Computed values

Pd4SiP (Fddd, #70), substitutional Pb impurity at the Si site, site fraction 1/4 by DFT (r2SCAN) => substitution energy 1.6 eV